Task: estimate the PET-OMat-S (machine-learned potential) result for the neutral point defect V$_\text{N}$ in Ta$_5$MoN$_6$ (space group #174) (36-atom host supercell, chemical potentials taken from the elemental phases).
Answer: defect formation energy 2.35 eV

Task: estimate the r2SCAN+D3(BJ)+SOC result for the neutral point defect V$_\text{Hf}$ (next to 3 Se and 3 Te) in Hf$_4$Se$_5$Te$_3$ (space group #6) (24-atom host supercell, chemical potentials taken from the elemental phases) (remark: doubtful: it includes the strain energy of another functional's geometry).
Answer: defect formation energy 5.98 eV

Q: What does HSE06 give for the neutral point defect In$_\text{Sc}$ (site 2 of 3) in Y$_2$Sc$_3$InN$_6$ (space group #6) (24-atom host supercell, chemical potentials taken from the elemental phases) (remark: doubtful: it includes the strain energy of another functional's geometry)?
A: The defect formation energy is 4.61 eV.

Task: estimate the r2SCAN+D3(BJ) result for a neutral Sn vacancy (site 3 of 4) in VSn4S5Se5 (space group P3m1) (45-atom cell, from the pure elements) (remark: doubtful: it includes the strain energy of another functional's geometry).
Answer: defect formation energy 5.18 eV

Task: estimate the HSE06 result for the neutral point defect V$_\text{Sc}$ in ScPdZn$_4$ (space group #216) (24-atom host supercell, chemical potentials taken from the elemental phases) (remark: doubtful: it includes the strain energy of another functional's geometry).
Answer: defect formation energy 0.75 eV

Q: What does PBEsol+D3(BJ) give for a neutral Hg vacancy (next to 4 S) in Hg2Zn5S6Se (space group P1) (28-atom cell, from the pure elements) (remark: doubtful: it includes the strain energy of another functional's geometry)?
A: The defect formation energy is 2.94 eV.

Q: What does PBEsol+D3(BJ) give for the neutral point defect B$_\text{Al}$ in AlBN$_2$ (space group #160) (52-atom host supercell, chemical potentials taken from the elemental phases)?
A: The defect formation energy is -0.45 eV.

Task: estimate the LDA result for the neutral point defect H$_\text{i}$ in InGaBP$_3$ (space group #8) (36-atom host supercell, chemical potentials taken from the elemental phases) (remark: doubtful: it includes the strain energy of another functional's geometry).
Answer: defect formation energy 0.31 eV

Task: estimate the r2SCAN+SOC result for the neutral point defect In$_\text{i}$ in MgZr$_5$In$_6$ (space group #2) (24-atom host supercell, chemical potentials taken from the elemental phases) (remark: doubtful: it includes the strain energy of another functional's geometry).
Answer: defect formation energy 2.21 eV

Q: What does HSE06 give for the neutral point defect V$_\text{O}$ (next to 1 Cd and 5 Mg) in Mg$_3$Cd$_4$ZnO$_8$ (space group #25) (32-atom host supercell, chemical potentials taken from the elemental phases) (remark: doubtful: it includes the strain energy of another functional's geometry)?
A: The defect formation energy is 4.84 eV.

Q: What does HSE06 give for the neutral point defect Sc$_\text{Te}$ in Sc$_{10}$Ge$_3$Te$_3$ (space group #189) (32-atom host supercell, chemical potentials taken from the elemental phases) (remark: doubtful: it includes the strain energy of another functional's geometry)?
A: The defect formation energy is 3.46 eV.

Q: What does r2SCAN+SOC give for the neutral point defect H$_\text{i}$ in In$_5$GaS$_8$ (space group #82) (28-atom host supercell, chemical potentials taken from the elemental phases) (remark: doubtful: it includes the strain energy of another functional's geometry)?
A: The defect formation energy is 0.45 eV.

Q: What does PBEsol give for the neutral point defect V$_\text{Ti}$ (site 1 of 3) in HfTi$_5$Ga$_6$ (space group #71) (36-atom host supercell, chemical potentials taken from the elemental phases)?
A: The defect formation energy is 1.86 eV.

Task: estimate the LDA result for the neutral point defect Ge$_\text{Si}$ in SnGe$_2$Si$_3$N$_8$ (space group #166) (28-atom host supercell, chemical potentials taken from the elemental phases) (remark: doubtful: it includes the strain energy of another functional's geometry).
Answer: defect formation energy 2.43 eV

Q: What does PBEsol give for the neutral point defect Te$_\text{i}$ in MgMnTeO$_6$ (space group #149) (27-atom host supercell, chemical potentials taken from the elemental phases) (remark: not the ground state)?
A: The defect formation energy is 3.85 eV.

Task: estimate the r²SCAN result for the neutral point defect F$_\text{i}$ in Ga$_3$Al$_2$BAs$_6$ (space group #156) (48-atom host supercell, chemical potentials taken from the elemental phases).
Answer: defect formation energy -2.96 eV

Task: estimate the AM05 result for the neutral point defect Mo$_\text{Li}$ (site 1 of 2) in LiMoS$_2$ (space group #2) (32-atom host supercell, chemical potentials taken from the elemental phases) (remark: doubtful: it includes the strain energy of another functional's geometry).
Answer: defect formation energy 3.27 eV

Task: estimate the r2SCAN+D3(BJ) result for the neutral point defect Y$_\text{Ag}$ in BaYAgSSe$_2$ (space group #63) (36-atom host supercell, chemical potentials taken from the elemental phases) (remark: doubtful: it includes the strain energy of another functional's geometry).
Answer: defect formation energy -0.35 eV

Task: estimate the r²SCAN result for the neutral point defect Rh$_\text{Zn}$ in ScRhZn$_4$ (space group #216) (24-atom host supercell, chemical potentials taken from the elemental phases).
Answer: defect formation energy 0.56 eV

Task: estimate the HSE06 result for the neutral point defect V$_\text{In}$ (site 4 of 4) in In$_7$P$_3$As$_4$ (space group #44) (28-atom host supercell, chemical potentials taken from the elemental phases) (remark: doubtful: it includes the strain energy of another functional's geometry).
Answer: defect formation energy 4.85 eV

Q: What does MACE-MPA-0 (machine-learned potential) give for the neutral point defect Se$_\text{Sb}$ in β-KP$_2$SbSe$_6$ (40-atom host supercell, chemical potentials taken from the elemental phases)?
A: The defect formation energy is 1.27 eV.

Task: estimate the r2SCAN+D3(BJ) result for the neutral point defect H$_\text{i}$ in vacancy-ordered double perovskite Rb$_2$ZrCl$_6$ (36-atom host supercell, chemical potentials taken from the elemental phases).
Answer: defect formation energy 2.50 eV

Q: What does vdW-DF3-opt1 give for the neutral point defect Se$_\text{i}$ in La$_2$AsSe (space group #123) (32-atom host supercell, chemical potentials taken from the elemental phases)?
A: The defect formation energy is 1.16 eV.

Task: estimate the PBEsol result for the neutral point defect V$_\text{Al}$ in Ga$_5$Al$_2$As$_7$ (space group #44) (28-atom host supercell, chemical potentials taken from the elemental phases) (remark: doubtful).
Answer: defect formation energy 3.51 eV